Computed values

formula  symmetry  system  method  remark  result
N<sub>3</sub>Ti<sub>2</sub>Zr  P-3m1  -  HSE06  -  density of states N(E) averaged over approximately E<sub>F</sub> ± 0.4 eV 0.299 states/eV per atom
HfNZr<sub>2</sub>  R-3m  C dopant on a N site (CN), 1 in 7  r2SCAN  -  a-axis length 3.242 angstrom; c-axis length 23.69 angstrom; average distance from the dopant site to its 6 nearest neighbors 2.296 angstrom; ΔV<sub>atom</sub>/V<sub>atom</sub> 0.585 %
AlIr<sub>8</sub>  I4/mmm  -  LDA  doubtful: it includes the strain energy of another functional's geometry  heat of formation -0.12 eV/atom
TiTaO4  P21/c  -  r2SCAN+rVV10  -  max. atomic spin moment m<sub>s</sub> 0.693 Bohr magnetons